DFT results

r²SCAN ΔSCF on r²SCAN+rVV10 geometries run on amorphous SiO2 with 4.1 OH per nm², C atom (in C16H41HfN4; bonded to 2 H, N and C; C-N 1.45 Å, C-C 1.52 Å; one of 5 alike) of reacted Hf(NEt2)4 (turned into C16H41HfN4 (with H from the slab, on O)), coverage 0.34 per nm² (remark: its lab check passed, but had no case like this; one small patch, and a learned potential made the glass; the surface is metastable, as it has a lower form; other products may be lower) finished: core-level C 1s binding energy (from the vacuum level of the adsorbate-free surface, calibrated to one measured line) = 290.61 eV